Calculated properties

HSE06+BSE gives Rb2LaScS4 (#164) (remark: doubtful) a binding energy of the lowest zero-momentum exciton of 0.778 eV, an energy of the first bright exciton of 2.611 eV and a n at 589 nm including e–h interaction of 2.544. HSE06+BSE gives alpha-quartz SiO2 (P3221) (at 8 GPa) a binding energy of the lowest zero-momentum exciton of 0.980 eV and a n at 589 nm including e–h interaction of 1.656. Experimentally, SiO2 (quartz, P3121) at ambient pressure has a refractive index of 1.544 (optical frequencies). Experimentally, SiO2 (α-quartz, P3121) at ambient pressure has an exciton binding energy of 0.6 eV (single crystal, approximate, absorption edge minus first exciton peak). HSE06+BSE predicts that LiTlZrF6 (#149) has a binding energy of the lowest zero-momentum exciton of 2.027 eV, an energy of the first bright exciton of 5.022 eV and a n at 589 nm including e–h interaction of 1.697. HSE06+BSE gives Zr2TiSiO8 (#44) a binding energy of the lowest zero-momentum exciton of 0.573 eV and a n at 589 nm including e–h interaction of 2.271. HSE06+BSE gives Ag3SiF7 (#8) (+4.5% biaxial strain in the (100) plane, other dimensions held) a binding energy of the lowest zero-momentum exciton of 1.812 eV and an energy of the first bright exciton of 2.100 eV. HSE06+BSE predicts that LaNbO4 (#13) (remark: doubtful) has a binding energy of the lowest zero-momentum exciton of 1.077 eV and a n at 589 nm including e–h interaction of 2.173. In the lab, LaNbO4 (fergusonite, C2/c) shows a refractive index of 2.077 (single crystal, least principal value). HSE06+BSE predicts that Li2TlCl3 (Immm) has a binding energy of the lowest zero-momentum exciton of 0.812 eV, an energy of the first bright exciton of 4.129 eV and a n at 589 nm including e–h interaction of 2.055. HSE06+BSE predicts that BaSrFeTaO6 (F-43m) (remark: not the ground state) has a binding energy of the lowest zero-momentum exciton of 0.498 eV and a n at 589 nm including e–h interaction of 2.228. G0W0+BSE gives AsF4 (#1) a binding energy of the lowest zero-momentum exciton of 3.620 eV, an energy of the first bright exciton of 6.101 eV and a n at 589 nm including e–h interaction of 1.508. HSE06+BSE predicts that MgSiO3 (#12) (+2.4% biaxial strain in the (001) plane, other dimensions held) has a binding energy of the lowest zero-momentum exciton of 0.798 eV, an energy of the first bright exciton of 5.649 eV and a n at 589 nm including e–h interaction of 1.751. Experimentally, unstrained MgSiO3 (clinoenstatite) has a refractive index of 1.66 (at 589 nm, single listed index). HSE06+BSE gives C2N2 (#61) a binding energy of the lowest zero-momentum exciton of 3.929 eV and an energy of the first bright exciton of 3.723 eV. HSE06+BSE gives Li3MoO3F3 (#146) (at 4.5 GPa) a binding energy of the lowest zero-momentum exciton of 2.840 eV, an energy of the first bright exciton of 4.177 eV and a n at 589 nm including e–h interaction of 1.823. HSE06+BSE predicts that CaSb2SnO6 (R3) has a binding energy of the lowest zero-momentum exciton of 0.557 eV, an energy of the first bright exciton of 3.799 eV and a n at 589 nm including e–h interaction of 2.285. HSE06+BSE predicts that ScAl3N4 (#38) (at 8 GPa) has a binding energy of the lowest zero-momentum exciton of 0.319 eV and a n at 589 nm including e–h interaction of 2.359. HSE06+BSE gives Li2O (P42/mnm) (+1% biaxial strain in the (001) plane) a binding energy of the lowest zero-momentum exciton of 0.705 eV, an energy of the first bright exciton of 4.331 eV and a n at 589 nm including e–h interaction of 1.880. In the lab, unstrained Li2O (cubic, Fm-3m) shows a refractive index of 1.644 (at 589 nm, 298 K). HSE06+BSE predicts that InMoO4F (#12) (+1.5% uniaxial strain along [001]) (remark: doubtful: the k-points may have missed a band edge, or a crossing of bands) has a binding energy of the lowest zero-momentum exciton of 2.215 eV. HSE06+BSE gives La3LuO6 (#156) (at 15 GPa) (remark: doubtful) a binding energy of the lowest zero-momentum exciton of 0.487 eV and a n at 589 nm including e–h interaction of 2.215. G0W0+BSE gives BaMg2O3 (#71) (at 4 GPa) a binding energy of the lowest zero-momentum exciton of 0.557 eV and a n at 589 nm including e–h interaction of 1.977. G0W0+BSE gives NaK3TiS4 (P-43m) a binding energy of the lowest zero-momentum exciton of 1.603 eV and an energy of the first bright exciton of 2.599 eV. HSE06+BSE predicts that Lu2C3N6 (#155) (+2.25% biaxial strain in the (10-10) plane) (remark: doubtful) has a binding energy of the lowest zero-momentum exciton of 0.850 eV, an energy of the first bright exciton of 4.004 eV and a n at 589 nm including e–h interaction of 2.119. HSE06+BSE predicts that BaZrAs2O8 (#147) has a binding energy of the lowest zero-momentum exciton of 1.086 eV, an energy of the first bright exciton of 4.876 eV and a n at 589 nm including e–h interaction of 1.890. HSE06+BSE gives LuInTa2O8 (#8) (remark: doubtful) a binding energy of the lowest zero-momentum exciton of 1.268 eV, an energy of the first bright exciton of 4.996 eV and a n at 589 nm including e–h interaction of 2.017. HSE06+BSE gives BaSr2V2O8 (#160) a binding energy of the lowest zero-momentum exciton of 2.014 eV, an energy of the first bright exciton of 4.070 eV and a n at 589 nm including e–h interaction of 1.980. HSE06+BSE gives TeP2O6F2 (#147) a binding energy of the lowest zero-momentum exciton of 0.908 eV, an energy of the first bright exciton of 4.227 eV and a n at 589 nm including e–h interaction of 1.918.